| Formula | Space group | System | Functional | Remark | Result |
|---|---|---|---|---|---|
| ScFeC2 | Amm2 | +1.6% biaxial strain in the (001) plane | HISS | - | calculated band gap 0.00 eV |
| Sc7Pd2Te2 | Imm2 | - | optPBE-vdW | - | calculated band gap 0.00 eV |
| Al₃PtTiTa | P3̄m1, #164 | P3̄m1-type order, 62% pairs of dissimilar atoms | EAM (force field) | doubtful: it relaxed to a cell whose proportions differ from the given one's by over 8% | bulk modulus 115 GPa |
| orthorhombic Re₂U | - | - | DFT (PBEsol) | - | density of states within about 0.4 eV of the Fermi level 1.607 states/eV per atom |